Simulation summary

We ran PET-OMat-S (machine-learned potential) on TaZr2 (Cmmm) and found that its volume is 21.2 Å³/atom.
We ran HSE06 on Sc2Pt3Zn (P-3m1, No. 164) and found that its formation energy is -1.17 eV/atom.
We ran MACE-MPA-0 (machine-learned potential) on LaRhPt (Imma, No. 74) and found that its shear modulus (Hill average) is 37.79 GPa, its Young's modulus (Hill average) is 103.8 GPa, its Poisson's ratio (Hill average) is 0.373, its longitudinal speed of sound in a polycrystal is 3.902 km/s, its transverse speed of sound in a polycrystal is 1.754 km/s and its elastic Debye temperature is 218.2 K.
When HgNO2 (P21/c) (at 1.5 GPa) is calculated with HSE06+D3(BJ) (remark: doubtful: it relaxed to a cell whose proportions differ from the given one's by over 8%), the theoretical band gap is 3.30 eV.
When Sr2CoZnO2Se2 (P3m1, No. 156) (ε = -1.5% along [11-20], all other strain components zero) is calculated with HSE06 (remark: not the ground state; without LO-TO splitting), the highest zone-center phonon frequency is 634 cm-1.
We ran vdW-DF-cx on ZnSnO3 (Amm2, No. 38) and found that its formation energy is -1.40 eV/atom.
When Cd2OS (P3m1, No. 156) is calculated with PBEsol+D3(BJ), the lowest optical phonon at the zone centre (negative if imaginary) is 32.02 cm⁻¹.
When RuNiPt2 (Fm-3m, No. 225) is calculated with r2SCAN (remark: doubtful: the cell is unstable against strain in DFT), the elastic constant C11 is 130.8 GPa, the elastic constant C12 is 266.6 GPa and the elastic constant C44 is 84.61 GPa.